{"compound": "AlCo6Rh", "space_group": "No. 187", "method": "PBEsol+SOC", "density of states within about 0.2 eV of the Fermi level [states/eV per atom]": 1.283, "largest spin moment on one atom [μB]": 1.472, "largest orbital moment on one atom, in size [μB]": 0.076}
{"compound": "In2SeS", "space_group": "No. 160", "method": "PET-OMat-S+D3(BJ) (machine-learned potential)", "elastic constant C44 [GPa]": 4.06, "Poisson's ratio (Hill average)": 0.327}